Calculated properties

* calcium metagermanate perovskite (Pnma, No. 62), (100) facet, 10.6 Å thin film: r2SCAN+rVV10 electron affinity 4.2 eV
* IrB, (11-20) film, about 14 Å thick, with Ru for the outermost Ir: HSE06 density of states within about 0.2 eV of the Fermi level 0.264 states/eV per atom
* V7Ta6 (R-3m, No. 166), (10-11) facet, 4.3 Å thin film: r²SCAN surface energy 3.0 J/m²
* SnIn3Zn4Ba2 (P-4m2, No. 115), substitutional Li impurity at the Zn site (site 2 of 3), 1 of 16 replaced: vdW-DF3-opt1 density of states within about 0.4 eV of the Fermi level 0.444 states/eV per atom